{"compound": "cubic Ga1 Sb1", "space_group": "F4̄3m", "system": "primary Sb recoil, bonded to 4 Ga, 144-atom cell at 0 K, kicked about 3° off [-1-1-1], 3° from pointing at a bonded neighbour, on a line that passes 0.1 Å from the Ga atom 2.6 Å ahead, one trajectory after a recoil of 8.29 eV", "method": "r2SCAN molecular dynamics", "distance between the recoiling atom and its original site 78.62 fs into the recoil [Å]": 0.94, "distance between the recoiling atom and its original site 116.84 fs into the recoil [Å]": 0.74, "distance between the recoiling atom and its original site 172.91 fs into the recoil [Å]": 0.66, "distance between the recoiling atom and its original site 255.41 fs into the recoil [Å]": 0.39, "distance between the recoiling atom and its original site 382.91 fs into the recoil [Å]": 0.14, "distance between the recoiling atom and its original site 577.91 fs into the recoil [Å]": 0.20}
{"compound": "Se2 W1", "system": "primary Se recoil, 2H polytype, bonded to 3 W, 150-atom cell at 0 K, at r2SCAN+rVV10's lattice, kicked about 3° off the line of one of its bonds, away from that neighbour, 98° from pointing at a bonded neighbour, 133° from the c axis, on a line that passes 2.3 Å from the Se atom 3.0 Å ahead, one trajectory after a recoil of 10.9 eV", "method": "r2SCAN molecular dynamics", "distance between the recoiling atom and its original site 7.4 fs into the recoil [Å]": 0.38, "distance between the recoiling atom and its original site 9.65 fs into the recoil [Å]": 0.49, "distance between the recoiling atom and its original site 14.29 fs into the recoil [Å]": 0.71, "distance between the recoiling atom and its original site 19.17 fs into the recoil [Å]": 0.93, "distance between the recoiling atom and its original site 27.08 fs into the recoil [Å]": 1.27, "distance between the recoiling atom and its original site 42.52 fs into the recoil [Å]": 1.82}